Simulation summary

HISS predicts that substitutional Lu on the Hf site (LuHf) in ferroelectric orthorhombic HfO$_2$ (spin-polarized, total moment 1 μB at charge state 0 and 0 μB at charge state -1) (remark: the same atoms are lower as another defect; such values missed their lab check) has a classical (Franck-Condon) emission energy for radiative electron capture at charge 0 of 4.52 eV and a vertical excitation energy from the VBM to the defect level, initial charge state 0 of 2.44 eV.
r²SCAN gives a native Si interstitial (Si$_{i}$) in β-Si$_3$N$_4$ (spin-polarized, total moment 0 μB at charge state 0 and 1 μB at charge state -1) (remark: the spin is unsure; a lower electronic state was found; such energies were too low in their lab check) a classical (Franck-Condon) emission energy for radiative electron capture at charge 0 of 0.19 eV, a vertical photoionization energy for electron emission from charge state -1 of 2.88 eV, a photon energy of vertical emission on hole capture at charge -1, if radiative of 2.11 eV and a vertical excitation energy from the VBM to the defect level, initial charge state 0 of 4.79 eV.
HISS predicts that substitutional Te on the O site (TeO) in m-ZrO$_2$ (O sublattice position coordinated by 3 Zr atoms, mean separation 2.09 Å, total spin magnetization 1 μB (charge state +3), 0 μB (charge state +2), metastable state of the +3 defect) (remark: it has rearranged away from the named sites; one charge is never the lowest (negative U); such values missed their lab check) has a classical (Franck-Condon) emission energy for radiative electron capture at charge +3 of 2.60 eV and a vertical photoionization energy for electron emission from charge state +2 of 4.65 eV.
DD-r²SCAN predicts that interstitial Ga in InGaZnO4 in P2/m (with its cations ordered, net spin 1 μB at charge +2 and 0 μB at charge +1, in a metastable form at charge +2) (remark: one charge is never the lowest (negative U); the same atoms are lower as another defect; such values missed their lab check) has a classical (Franck-Condon) emission energy for radiative electron capture at charge +2 of 0.14 eV, a vertical photoionization energy for electron emission from charge state +1 of 1.87 eV, a photon energy of vertical emission on hole capture at charge +1, if radiative of 2.21 eV and a vertical excitation energy from the VBM to the defect level, initial charge state +2 of 3.94 eV.
HISS gives a defect pair of a missing Ga atom and substitutional F on the N site (VGa–FN) in wurtzite GaN (spin-polarized, total moment 2 μB at charge state +1 and 1 μB at charge state 0) (remark: the spin is unsure; such values missed their lab check) a classical (Franck-Condon) emission energy for radiative electron capture at charge +1 of 1.76 eV, a vertical photoionization energy for electron emission from charge state 0 of 3.22 eV, a photon energy of vertical emission on hole capture at charge 0, if radiative of 0.84 eV and a vertical excitation energy from the VBM to the defect level, initial charge state +1 of 2.30 eV.
HSE predicts that substitutional Mn on the Hf site (MnHf) in monoclinic ordered Hf$_{0.5}$Zr$_{0.5}$O$_2$ in Pc, monoclinic (spin-polarized, total moment 4 μB at charge state -1 and 5 μB at charge state -2) (remark: the host also self-traps holes; such energies were too low in their lab check) has a photon energy of vertical emission on hole capture at charge -2, if radiative of 1.32 eV and a vertical excitation energy from the VBM to the defect level, initial charge state -1 of 4.25 eV.
HISS gives Zn on La's site in hexagonal La2O3 in P-3m1 (net spin 1 μB at charge 0 and 0 μB at charge -1) (remark: the same atoms are lower as another defect; the host also self-traps holes; such values missed their lab check) a photon energy of vertical emission on hole capture at charge -1, if radiative of 0.19 eV and a vertical excitation energy from the VBM to the defect level, initial charge state 0 of 2.58 eV.
HISS gives substitutional Te on the O site (TeO) in α-quartz SiO$_2$ (μ$_{tot}$(q = +2) = 2 μB, μ$_{tot}$(q = +1) = 1 μB, q = +1 in a metastable atomic configuration) (remark: such values missed their lab check) a classical (Franck-Condon) emission energy for radiative electron capture at charge +2 of 4.88 eV, a vertical photoionization energy for electron emission from charge state +1 of 7.02 eV, a photon energy of vertical emission on hole capture at charge +1, if radiative of 1.96 eV and a vertical excitation energy from the VBM to the defect level, initial charge state +2 of 4.09 eV.
DD-r²SCAN predicts that a Tc substitutional on Ga in beta-gallium oxide (on the Ga site with 4 O neighbours at a mean 1.84 Å, net spin 1 μB at charge +3 and 2 μB at charge +2, in a metastable form at charge +2) (remark: such values missed their lab check) has a classical (Franck-Condon) emission energy for radiative electron capture at charge +3 of 2.88 eV and a vertical photoionization energy for electron emission from charge state +2 of 5.22 eV.
HSE predicts that substitutional Ti on the Ga site (TiGa) in zinc-blende GaAs in F$\bar{4}$3m, cubic (spin-polarized, total moment 1 μB at charge state 0 and 2 μB at charge state -1) (remark: such energies were too low in their lab check) has a classical (Franck-Condon) emission energy for radiative electron capture at charge 0 of 0.11 eV, a vertical photoionization energy for electron emission from charge state -1 of 0.28 eV, a photon energy of vertical emission on hole capture at charge -1, if radiative of 1.07 eV and a vertical excitation energy from the VBM to the defect level, initial charge state 0 of 1.24 eV.
DD-r²SCAN predicts that substitutional P on the O site (PO) in cubic In$_2$O$_3$ (spin-polarized, total moment 1 μB at charge state +2 and 0 μB at charge state +1) (remark: it has rearranged away from the named sites; one charge is never the lowest (negative U); such values missed their lab check) has a classical (Franck-Condon) emission energy for radiative electron capture at charge +2 of 0.55 eV and a vertical photoionization energy for electron emission from charge state +1 of 2.32 eV.
DD-r²SCAN predicts that a defect pair of a missing Al atom and substitutional Be on the Al site (VAl–BeAl) in wurtzite AlN (μ$_{tot}$(q = +1) = 1 μB, μ$_{tot}$(q = 0) = 0 μB, q = 0 in a metastable atomic configuration) (remark: the same atoms are lower as another defect; such values missed their lab check) has a classical (Franck-Condon) emission energy for radiative electron capture at charge +1 of 3.64 eV, a vertical photoionization energy for electron emission from charge state 0 of 5.33 eV, a photon energy of vertical emission on hole capture at charge 0, if radiative of 1.32 eV and a vertical excitation energy from the VBM to the defect level, initial charge state +1 of 3.00 eV.
HISS gives Rh in an interstitial position (Rh$_{i}$) in α-Al$_2$O$_3$ in R$\bar{3}$c, rhombohedral (spin-polarized, total moment 2 μB at charge state +1 and 1 μB at charge state 0) (remark: such values missed their lab check) a classical (Franck-Condon) emission energy for radiative electron capture at charge +1 of 0.95 eV, a vertical photoionization energy for electron emission from charge state 0 of 5.36 eV, a photon energy of vertical emission on hole capture at charge 0, if radiative of 4.08 eV and a vertical excitation energy from the VBM to the defect level, initial charge state +1 of 8.49 eV.
HSE predicts that substitutional Cu on the Si site (CuSi) in 4H-SiC in P6$_3$mc, hexagonal (at a hexagonal (h) Si lattice site, total spin moment 2 μB in the +1 charge state and 3 μB in the 0 charge state) (remark: the spin is unsure; such energies were too low in their lab check) has a classical (Franck-Condon) emission energy for radiative electron capture at charge +1 of 2.86 eV and a vertical excitation energy from the VBM to the defect level, initial charge state +1 of 0.28 eV.
HISS predicts that a defect pair of C on a lattice site and Au on a lattice site (CSi–AuSi) in diamond cubic Si in Fd$\bar{3}$m, cubic (spin-polarized, total moment 0 μB at charge state +1 and 1 μB at charge state 0) (remark: such values missed their lab check) has a classical (Franck-Condon) emission energy for radiative electron capture at charge +1 of 0.95 eV, a vertical photoionization energy for electron emission from charge state 0 of 1.19 eV, a photon energy of vertical emission on hole capture at charge 0, if radiative of 0.23 eV and a vertical excitation energy from the VBM to the defect level, initial charge state +1 of 0.48 eV.
DD-r²SCAN gives substitutional S on the Si site (SSi) in zinc-blende Si$_{0.5}$Ge$_{0.5}$ in F$\bar{4}$3m, cubic (alloy with ordered site occupancy, spin-only moment 1 μ_B at charge state +1, 0 μ_B at charge state 0) (remark: such values missed their lab check) a classical (Franck-Condon) emission energy for radiative electron capture at charge +1 of 0.34 eV, a vertical photoionization energy for electron emission from charge state 0 of 0.39 eV, a photon energy of vertical emission on hole capture at charge 0, if radiative of 0.70 eV and a vertical excitation energy from the VBM to the defect level, initial charge state +1 of 0.76 eV.
r²SCAN gives C in an interstitial position (C$_{i}$) in Ge-I (spin-polarized, total moment 1 μB at charge state +1 and 0 μB at charge state 0) (remark: the spin is unsure; such energies were too low in their lab check) a classical (Franck-Condon) emission energy for radiative electron capture at charge +1 of 0.18 eV and a vertical excitation energy from the VBM to the defect level, initial charge state +1 of 0.27 eV.
DD-r²SCAN gives a missing Si atom (VSi) in sinoite (Si$_2$N$_2$O) (μ$_{tot}$(q = 0) = 0 μB, μ$_{tot}$(q = -1) = 1 μB, q = 0 in a metastable atomic configuration) (remark: a lower electronic state was found; one charge is never the lowest (negative U); such values missed their lab check) a classical (Franck-Condon) emission energy for radiative electron capture at charge 0 of 3.52 eV and a vertical excitation energy from the VBM to the defect level, initial charge state 0 of 4.53 eV.